Simulation summary

InTe (I4/mcm) by PBEsol (remark: without LO-TO splitting) → ω$_{max}$(Γ) 183 cm-1
hexagonal Na$_{3}$Bi (P6$_{3}$/mmc) by PBEsol (remark: without LO-TO splitting) → ω$_{max}$(Γ) 184 cm-1
rocksalt HfN, using the HfC cell parameters by PBE (remark: without LO-TO splitting) → ω$_{max}$(Γ) 416 cm-1
rocksalt TiC (Fm-3m), ε$_{biax}$ = +0.75% in the (001) plane by PBEsol (remark: without LO-TO splitting) → ω$_{max}$(Γ) 546 cm-1
ordered Sc$_{0.5}$Ga$_{0.5}$N (R-3m), (0001) plane strained biaxially by +1%, remaining dimensions unchanged by PBEsol (remark: without LO-TO splitting) → ω$_{max}$(Γ) 622 cm-1
Sc4AlGaN6 (C2) by PET-OMAD-S (machine-learned potential) (remark: without LO-TO splitting) → ω$_{max}$(Γ) 671 cm-1
Ca$_{2}$OF$_{2}$ (Cmmm) by PBEsol (remark: without LO-TO splitting) → ω$_{max}$(Γ) 580 cm-1
magnesium cadmium zinc oxide MgCdZn$_{4}$O$_{6}$ (Cm) by SevenNet-l3i5+D3(BJ) (machine-learned potential) (remark: without LO-TO splitting) → ω$_{max}$(Γ) 595 cm-1